a free-standing (011) film of 8 cation layers cut from polar orthorhombic (Pca21) ZrO2, polar axis c, with 1 × (3 O replaced by 2 N) on each face per 38 Å² cell by HSE06 on r2SCAN+rVV10 geometries (remark: not checked against measurements; it may have no barrier to the lower form; only metastable) => E$_{vac}$ at the face with positive polarisation charge referenced to E$_{vac}$ at the face with negative polarisation charge -1.05 eV
unsupported 8-cation-layer (101) slab cleaved from ferroelectric o-HfO$_{2}$ (Pca21), polar axis c, with 1 × (NH2⁻ added on the positive face and H⁺ added on the negative face) per 36 Å² cell by r2SCAN+rVV10 (remark: not checked against measurements; sensitive to the arrangement of H) => E$_{vac}$ at the face with positive polarisation charge referenced to E$_{vac}$ at the face with negative polarisation charge 0.35 eV, change in ionization potential relative to the bare film (from the bulk VBM, averaged over both surfaces) -0.45 eV
unsupported 8-cation-layer (101) slab cleaved from ferroelectric o-Hf$_{0.5}$Zr$_{0.5}$O$_{2}$ (Pca21), polar axis c, Hf and Zr in alternate planes, with 1 × (O replaced by N on the positive face and H⁺ added on the negative face) per 37 Å² cell by LDA on r2SCAN+rVV10 geometries (remark: not checked against measurements; sensitive to the arrangement of H) => E$_{vac}$ at the face with positive polarisation charge referenced to E$_{vac}$ at the face with negative polarisation charge 0.33 eV